## MnFe3GeSi3 [R3, no. 146]
r²SCAN results
net magnetic moment μ: 0.00 μ_B/atom

## Y2W3O12 [Pba2, no. 32]
r2SCAN0 results
net magnetic moment μ: 0.00 μ_B/atom

## Ta3W2 [I4/mmm]
r2SCAN+rVV10 results
net magnetic moment μ: 0.00 μ_B/atom

## KNaAu4 [F-43m, no. 216]
BEEF-vdW results
net magnetic moment μ: 0.00 μ_B/atom

## BiScTeO6 [P212121]
GGA-PBEsol results
net magnetic moment μ: 0.00 μ_B/atom

## Ta6InSb [Pm-3, no. 200]
GGA-PBEsol results
net magnetic moment μ: 0.00 μ_B/atom

## α-As2Te3 [C2/m]
vdW-DF3-opt2 results
net magnetic moment μ: 0.00 μ_B/atom

## TaNb2VIr4Ge4 [I-42m, no. 121]
r²SCAN results
net magnetic moment μ: 0.00 μ_B/atom

## CaCo2As2 [I4/mmm, no. 139]
r²SCAN results
net magnetic moment μ: 0.33 μ_B/atom

## 1T-TiSe2 [P-3m1]
optB86b-vdW results
net magnetic moment μ: 0.00 μ_B/atom

## NaMnB4 [Pbam]
r²SCAN results
net magnetic moment μ: 0.00 μ_B/atom

## Hf3OS5 [Cm, no. 8]
r2SCAN+rVV10 results
net magnetic moment μ: 0.00 μ_B/atom

## Ba2H3I [P-3m1, no. 164]
r²SCAN results
net magnetic moment μ: 0.00 μ_B/atom

## AgAuGeSe3 [Cc]
r²SCAN results
net magnetic moment μ: 0.00 μ_B/atom

## wurtzite GeC [P63mc]
r²SCAN results
net magnetic moment μ: 0.00 μ_B/atom

## GaAl3P4 [P-43m, no. 215]
HSE results
net magnetic moment μ: 0.00 μ_B/atom

## Ti2Ta2WN6 [C2/m, no. 12]
GGA-PBEsol results
net magnetic moment μ: 0.00 μ_B/atom

## TiVC2 [I41/amd]
GGA-PBEsol results
net magnetic moment μ: 0.00 μ_B/atom

## Ta4Ga2C [Fd-3m]
r²SCAN results
net magnetic moment μ: 0.00 μ_B/atom

## Li2ZnTiO4 [Pmn21, no. 31]
r2SCAN+U results
net magnetic moment μ: 0.00 μ_B/atom

## Cu2MnTi2O8 [C2/m, no. 12]
r2SCAN+U results
remark: the magnetic order is undecided
net magnetic moment μ: 0.00 μ_B/atom

## Ti3TaIn2 [P4/mmm]
r²SCAN results
net magnetic moment μ: 0.00 μ_B/atom

## BeGa2SnAs4 [I-42m, no. 121]
r²SCAN results
net magnetic moment μ: 0.00 μ_B/atom

## Ag4Pd4Au2Po4Te7 [R-3m]
r2SCAN+rVV10 results
net magnetic moment μ: 0.00 μ_B/atom

## BP3O6N2 [P1, no. 1]
r²SCAN results
net magnetic moment μ: 0.00 μ_B/atom

## hexagonal Mn3Ge [P63/mmc]
r²SCAN results
net magnetic moment μ: 0.66 μ_B/atom
measured: Mn3Ge (D0_22, I4/mmm): saturation moment per atom = 0.23 μB (298 K, composition Mn3.4Ge)

## AgGaGe2AsP3 [P1]
r²SCAN results
net magnetic moment μ: 0.00 μ_B/atom

## Ag2O3 [Fdd2, no. 43]
r2SCAN+rVV10 results
net magnetic moment μ: 0.00 μ_B/atom

## Ta4O [P2/c, no. 13]
GGA-PBEsol results
net magnetic moment μ: 0.00 μ_B/atom

## Ni2ScIn2SnO8 [C2/m]
r²SCAN results
net magnetic moment μ: 0.26 μ_B/atom

## W2S7 [P3m1, no. 156]
HSE06+D3 results
net magnetic moment μ: 0.00 μ_B/atom

## SrBeI4 [Pnna, no. 52]
r2SCAN+rVV10 results
net magnetic moment μ: 0.00 μ_B/atom